When ScInY$_2$O$_6$ [No. 146] (-2% biaxial strain in the (10-10) plane) is calculated with DFT (PBEsol) (remark: doubtful), the hole mass (harmonic mean over directions) is 2.529 m_e. When MoReS$_2$Se$_2$ [No. 187] is calculated with PBE+D3(BJ), the lattice constant a is 3.150 Å, the lattice constant c is 12.52 Å, the density is 7.781 g/cm³, the mean distance to the nearest neighbour is 2.468 Å, the shortest distance from Se to its first shell of neighbours is 2.533 Å and the longest distance from Se to its first shell of neighbours is 2.533 Å.